DFT-r2SCAN run on tetragonal WO3 (space group P4/ncc) (remark: doubtful: it includes the strain energy of another functional's geometry) finished: total energy with respect to the Pbcm structure = 3.58 meV per atom